DFT results

formula; space group; theory; result
La2Pt4Ga3Sb; P-4m2; r²SCAN; resistivity × MFP, worst axis 74.1 ×10⁻¹⁶ Ω m²
La2CuAg; Amm2; r²SCAN; "resistivity × MFP, worst axis 20.0 ×10⁻¹⁶ Ω m²; degree of transport spin polarisation -7 %"
GaNiMgSr; #160; r²SCAN; resistivity × MFP, worst axis 48.4 ×10⁻¹⁶ Ω m²
Sn₈ZnLa₄; #25; r²SCAN; resistivity × MFP, worst axis 109 ×10⁻¹⁶ Ω m²
Al₃Ga₃Ni₁₀; #6; r²SCAN; resistivity × MFP, worst axis 17.0 ×10⁻¹⁶ Ω m²
PdMgSr₆; #38; r²SCAN; "resistivity × MFP, worst axis 44.4 ×10⁻¹⁶ Ω m²; degree of transport spin polarisation -22 %"
AuCu₂Sr₂; #12; r²SCAN; resistivity × MFP, worst axis 27.0 ×10⁻¹⁶ Ω m²
Al₃NiCa₃Si₂; #189; r²SCAN; resistivity × MFP, worst axis 29.6 ×10⁻¹⁶ Ω m²